Calculated properties

| crystal | space group | method | formation energy [eV/atom] | measured |
|---|---|---|---|---|
| Cu2MgSnSe4 | I-4 | DFT-r2SCAN | -0.62 | - |
| orthorhombic GaRbSb4 | Pnma | r2SCAN+rVV10 | -0.32 | - |
| Na2SO3 | P-3 | HSE06+D3 | -1.82 | formation enthalpy -263.1 kcal/mol (298 K) |
| orthorhombic Cd5O24Zn19 | Pmm2 | DFT-HSE06 | -1.41 | - |
| tetragonal Ba2MoO4 | I4/mmm | DFT-r2SCAN | -2.71 | - |
| monoclinic Hg4K3RbSb4Se2Te10 | Pm | DFT-r2SCAN | -0.49 | - |
| trigonal InSb7Sn4 | P3m1 | r2SCAN+rVV10 | 0.05 | - |
| rhombohedral AgCuIn2S4 | R3m | DFT-r2SCAN | -0.54 | - |
| trigonal Al3CN3Si | P3m1 | DFT-r2SCAN | -1.27 | - |
| rhombohedral As3Sb4Sn | R3m | DFT-r2SCAN | 0.00 | - |
| orthorhombic K2N | Fmmm | optB86b-vdW | -0.06 | - |
| hexagonal P2SSc3 | P63/mmc | DFT-r2SCAN | -1.88 | - |
| monoclinic BaFe2O4 | P21 | r2SCAN+U | -2.16 | - |
| monoclinic N24Ta16TiZr3 | C2/m | DFT-r2SCAN | -1.36 | - |
| orthorhombic MoNbSi | Fmmm | DFT-PBEsol | -0.48 | - |
| Fe3Co2 | R-3m | DFT-r2SCAN | -0.16 | - |
| α-IrLi2O3 | C2/m | r2SCAN+rVV10 | -1.58 | - |
| orthorhombic FOSb | P212121 | r2SCAN+D4 | -1.90 | - |
| hexagonal HNa | P63/mmc | DFT-r2SCAN | -0.24 | HNa (Fm-3m): formation enthalpy -56 kJ/mol, or -0.29 eV/atom (298 K, calorimetry) |
| hexagonal B6Be2NbZr3 | P6/mmm | DFT-r2SCAN | -0.86 | - |
| monoclinic Ge4O18Si5 | C2/c | DFT-r2SCAN | -2.45 | - |
| CuGa | R3 | DFT-r2SCAN | -0.03 | - |
| InCr2Te4 | Fd-3m | DFT-r2SCAN | -0.45 | - |
| rhombohedral Al4Be16Rh3Ru | R3m | DFT-r2SCAN | -0.55 | - |